Computed values

SnMnMg [P4/nmm], In atom occupying a Sn lattice site, site fraction 1/8; PBEsol+DMFT; largest paramagnetic-state d-shell local moment at long times: 3.474 Bohr magnetons; largest instantaneous d-shell magnetic moment: 3.621 Bohr magnetons
YFe4Si2 [P42/mnm], (100) surface, 3.5 Å film; PBEsol+DMFT; largest paramagnetic-state d-shell local moment at long times: 2.195 Bohr magnetons; largest instantaneous d-shell magnetic moment: 2.559 Bohr magnetons
triple perovskite Ta2CoBa3O9, W atom occupying a Ta lattice site, site fraction 1/4; PBEsol+DMFT; largest paramagnetic-state d-shell local moment at long times: 2.885 Bohr magnetons; largest instantaneous d-shell magnetic moment: 2.918 Bohr magnetons
VMo3S6Se2 [Pm], neutral Se monovacancy (next to 1 Mo and 2 V), supercell of 24 atoms; PBEsol+DMFT; largest paramagnetic-state d-shell local moment at long times: 0.262 Bohr magnetons; largest instantaneous d-shell magnetic moment: 1.825 Bohr magnetons
ordered Hf1.5Ti0.5CN [P4/mmm], neutral C monovacancy (next to 6 Hf), supercell of 32 atoms; PBEsol+DMFT; largest paramagnetic-state d-shell local moment at long times: 0.134 Bohr magnetons; largest instantaneous d-shell magnetic moment: 1.487 Bohr magnetons
FeTaGe [P6_3mc]; PBEsol+DMFT; largest paramagnetic-state d-shell local moment at long times: 0.744 Bohr magnetons; largest instantaneous d-shell magnetic moment: 1.847 Bohr magnetons; effective mass enhancement: 1.690
Heusler TiCo2Al [Fm-3m]; PBEsol+DMFT; largest paramagnetic-state d-shell local moment at long times: 0.355 Bohr magnetons; largest instantaneous d-shell magnetic moment: 1.582 Bohr magnetons
CoFe3Ta2 [P6_3/mmc]; PBEsol+DMFT; largest paramagnetic-state d-shell local moment at long times: 0.773 Bohr magnetons; largest instantaneous d-shell magnetic moment: 1.976 Bohr magnetons; effective mass enhancement: 1.762